Computed values

bismuth cadmium iodide BiCd2I7 (C2); an optimally tuned hybrid (PBE-based, with a spin-orbit correction); calculated difference between the minimum direct gap and the fundamental gap with the optimally tuned hybrid functional 0.08 eV
Al2SbAsO6 (R3); an optimally tuned hybrid (PBE-based, with a spin-orbit correction); calculated difference between the minimum direct gap and the fundamental gap with the optimally tuned hybrid functional 0.67 eV
paraelectric antimony sulphoiodide; an optimally tuned hybrid (PBE-based, with a spin-orbit correction); calculated difference between the minimum direct gap and the fundamental gap with the optimally tuned hybrid functional 0.16 eV
magnesium beryllium arsenide MgBe2As2 (P-3m1); an optimally tuned hybrid (PBE-based, with a spin-orbit correction); calculated difference between the minimum direct gap and the fundamental gap with the optimally tuned hybrid functional 2.21 eV
Cs2Tl3Zn2F9 (I4/mmm); an optimally tuned hybrid (PBE-based, with a spin-orbit correction); calculated difference between the minimum direct gap and the fundamental gap with the optimally tuned hybrid functional 0.00 eV
titanite-type CaAlTaO5; an optimally tuned hybrid (PBE-based, with a spin-orbit correction); calculated difference between the minimum direct gap and the fundamental gap with the optimally tuned hybrid functional 0.07 eV
cadmium germanium nitride (CdGeN2) (Pca21); an optimally tuned hybrid (PBE-based, with a spin-orbit correction); calculated difference between the minimum direct gap and the fundamental gap with the optimally tuned hybrid functional 0.02 eV
calcite-type aluminium orthoborate (R-3c); an optimally tuned hybrid (PBE-based); calculated difference between the minimum direct gap and the fundamental gap with the optimally tuned hybrid functional 0.12 eV; optimally tuned short-range exact-exchange fraction 35.2 %; mean-square spread of the Wannier orbital chosen for optimal tuning 0.80 Å²
V2O5 (C2/m); an optimally tuned hybrid (PBE-based); calculated difference between the minimum direct gap and the fundamental gap with the optimally tuned hybrid functional 0.41 eV; optimally tuned short-range exact-exchange fraction 20.5 %; mean-square spread of the Wannier orbital chosen for optimal tuning 1.02 Å²
magnesium gallium telluride MgGa2Te4 (I-4); an optimally tuned hybrid (PBE-based, with a spin-orbit correction); calculated difference between the minimum direct gap and the fundamental gap with the optimally tuned hybrid functional 0.26 eV
TlAgHgTeSe (Cmc21); an optimally tuned hybrid (PBE-based, with a spin-orbit correction); calculated difference between the minimum direct gap and the fundamental gap with the optimally tuned hybrid functional 0.27 eV
cesium gold telluride CsAuTe (Pnma); an optimally tuned hybrid (PBE-based, with a spin-orbit correction); calculated difference between the minimum direct gap and the fundamental gap with the optimally tuned hybrid functional 0.00 eV